Simulation summary

Task: estimate the HSE06 result for tetragonal PdTl2 in #140 (DFT-r2SCAN optimised crystal structure).
Answer: average carrier speed at the Fermi level 9.50 ×10⁵ m/s

Q: What does LAK give for hexagonal PSb3Zr5 in #193 (DFT-r2SCAN optimised crystal structure)?
A: The average carrier speed at the Fermi level is 3.46 ×10⁵ m/s.